{"formula": "monoclinic In2Ge2O7", "xc": "MACE-MPA-0 (machine-learned potential)", "E_form [eV atom⁻¹]": -1.8}
{"formula": "Al2GaIn3N6", "sg": "#8", "case": "under biaxial strain of +1.2% in the (001) plane", "xc": "PBEsol", "average electron effective mass [m0]": 0.13}
{"formula": "ZrTi3Ge4Si4", "sg": "C2", "case": "+0.5% uniaxial strain along [001]", "xc": "PBE", "volume per atom [Å3/atom]": 16}
{"formula": "ordered Hf0.5Zr0.5GeO4", "sg": "#12", "xc": "PBE", "a-axis length [Å]": 9.410, "lattice parameter b [Å]": 6.163, "length of lattice vector c [Å]": 4.705, "ρ_calc [g/cm^3]": 6.610, "⟨d_NN⟩ [Å]": 1.961, "interaxial angle β in the conventional cell [°]": 91.23}
{"formula": "Cd3ZnS3Se", "sg": "R3m", "case": "+1.6% biaxial strain in the (10-10) plane", "xc": "Stillinger-Weber (force field)", "E_strain [meV per atom]": 4.925, "average of the two in-plane principal stresses (tension taken as positive) [GPa]": 2.005}
{"formula": "AlInO3", "sg": "#194", "xc": "PBE", "hole effective mass m_h* harmonically averaged over directions [m0]": 1.481}
{"formula": "TiN", "sg": "#194", "case": "at the lattice parameters of ZrN", "xc": "MACE-MPA-0 (machine-learned potential)", "elastic stiffness coefficient c44 [GPa]": 12.54, "VRH Poisson's ratio": 0.274, "expt.": "unstrained TiN (Fm-3m): Poisson's ratio 0.25"}
{"formula": "CrAgO2", "sg": "#12", "case": "at the lattice parameters of NaCrO2", "xc": "PBEsol+U", "largest single-site spin moment (m_max) [μB]": 2.937}